Simulation summary

Calculations on PtAl₂ (space group Fm3̄m) (fluorite-type, strain applied normal to the (110) planes, in-plane lattice constrained) with r²SCAN yield a distance between the Pt-Al neighbours that the load stretches most (at 15% tensile strain) of 2.783 Å.
With ωB97M-V/SMD//B3LYP-D4, we obtain for the aqueous cleavage of the Si-H bond of Si(OH)-H on an edge of a ten-atom cage cut from silicon and capped with H, as on a (100) face (a cluster model of silicon) by water (helped by NH3) (3 further explicit waters, etchant at 1 mol/L, associative path) (remark: this method missed its lab check) a Gibbs energy of the reactant complex relative to the separated reactants (25 °C) of 18.7 kJ/mol, a Gibbs energy of the first transition state relative to the separated reactants (Si-O forms and H transfer, 25 °C) of 48.3 kJ/mol, a Gibbs energy of the first intermediate relative to the separated reactants (adduct, 25 °C) of 39.0 kJ/mol, a Gibbs energy of the second intermediate relative to the separated reactants (with the bond broken and a new group on the center, 25 °C) of 57.0 kJ/mol, a Gibbs energy of the third transition state relative to the separated reactants (H transfer, 25 °C) of 57.1 kJ/mol and a Gibbs energy of the product complex relative to the separated reactants (25 °C) of -60.1 kJ/mol.
With r²SCAN, we obtain for a Ga atom (bonded to 4 O at 1.83 to 1.88 Å) (the higher in coupling of 2 such) in indium gallium oxide (amorphous, 1 In per 2 Ga) (quenched sample no. 3, free of defects) (remark: such values missed their lab check; a learned potential made the glass) a quadrupole coupling C_Q of ⁷¹Ga of 6.6 MHz and a field-gradient asymmetry η of 0.14.
Calculations on an H atom (of a hydroxyl; nearest O at 0.969 and 2.31 Å; its O has Zn at 2.08 Å (which has 4 O), Zn at 2.21 Å (3 O), Zn at 2.24 Å (5 O)) at interstitial H (charge -1; as a hydroxyl; nearest metals Zn at 2.3 Å, Zn at 2.4 Å, Zn at 2.6 Å, Zn at 2.7 Å and Ga at 3.0 Å) in amorphous Ga-Zn oxide (Ga:Zn = 1:2) with HSE06 on r2SCAN geometries (remark: such values missed their lab check, which had only other elements; a learned potential made the glass; metals trap two of the electrons, and in HSE06 such forms are almost never as stable as charge +1; includes a lasting rearrangement of the glass) yield a quadrupole coupling C_Q of ²H of 0.299 MHz and a field-gradient asymmetry η of 0.04.
Calculations on the reaction H2O(g) → O(surface) + H2(g) on initially bare 4H-SiC(112̄0) after adsorption of 3.7 O per nm² (surface area of 1.07 nm² per cell) with RPBE//r2SCAN+rVV10 (remark: r2SCAN+rVV10 missed its lab check on metals; a lower structure may exist; a rebuilt layer, which a real surface needn't reach) yield a mean reaction energy (from zero up to this coverage) of -1.37 eV.
Calculations on a Ga atom (neighbours O at 1.85, 1.86, 1.90 and 1.92 Å; nearest metal Ga at 2.87 Å; 1.82 Å from the defect) at an O vacancy (charge +2; the missing O was bonded to 2 Ga and 1 Zn; nearest metals Ga at 1.8 Å, Zn at 2.3 Å, Ga at 2.4 Å, Ga at 3.1 Å and Ga at 3.1 Å) in amorphous Ga-Zn oxide (Ga:Zn = 2:1) with r2SCAN ΔSCF (remark: not checked against measurements; a learned potential made the glass; without the cell's charged background, about 0.2 eV higher per unit of positive charge) yield a core-level Ga 2p binding-energy shift (relative to its element's mean in the defect-free film) of 0.88 eV.
Calculations on a 2-atom Mg cluster on clean TiSi₂(001) in the C54 structure with r2SCAN+rVV10 (remark: the thin slab distorts; the surface is metastable, as it has a lower form; this method missed its lab check; reactions weren't searched for, so a lower one may exist) yield an energy of a form that breaks surface bonds, relative to the lowest intact form of -0.98 eV.
Calculations on SiH(CH₃)₃* → Si(CH₃)₃* + H* on Mo(110) already carrying 5.3 × 10¹⁴ I adatoms/cm² (in-plane cell area 1.12 nm²) with RPBE//rev-vdW-DF2 (remark: the clean surface's value is doubtful; it binds differently on the clean surface) yield an energy of the transition state less that on the clean surface, both relative to the gas of 1.17 eV.
With BEEF-vdW on rev-vdW-DF2 geometries, we obtain for an ordered monolayer of the phosphonic acid C18H39O3P (R-PO(OH)2 → RPO3* + H2, R = octadecyl) on pristine Al(111) (surface density 4.84 molecules per nm², 1 in each cell) (remark: not checked against measurements) a work function of the uncoated surface of 4.32 eV.
Calculations on the Ge_Al–F_O complex in α-Al₂O₃ (charge +1, spin 1/2, about C1 symmetry, nucleus: F with 3 Al at 1.82 to 2.12 Å, part of the defect, 2.3 Å from the atom with the most spin) with r2SCAN on HSE06 geometries (remark: this charge is never the stable one; in a test radical the isotropic part was over 25% off the all-electron value) yield an isotropic ¹⁹F hyperfine coupling a of 894 MHz and an axial ¹⁹F hyperfine coupling b (A∥ = a + 2b) of 111 MHz.
With r²SCAN, we obtain for AlAs (F-43m) with Ge replacing 3.12% of the Al atoms (6.8×10²⁰ cm⁻³) (neutral dopants arranged periodically, cell fixed to the undoped r2SCAN cell) (remark: not checked against measurements) a mean linear lattice strain if the cell were freed of 0.115 %, a linear lattice strain per dopant density of 1.68 Å³ and a theoretical change in the band gap from the dopants' lattice strain alone of 0.005 eV.
With r2SCAN+rVV10//rev-vdW-DF2, we obtain for AlI(ads) on (Al,Co)-terminated CoAl(110) with O preadsorbed at 6.6 nm⁻² (in-plane cell area 0.91 nm²) (remark: the same calculation in rev-vdW-DF2 missed its lab check on clean surfaces; the energy of spin polarization is rev-vdW-DF2's; the slab's lower magnetic state isn't used) an adsorption energy (negative if bound) of -4.32 eV and a change in adsorption energy from the clean surface (positive if weaker) of -0.71 eV.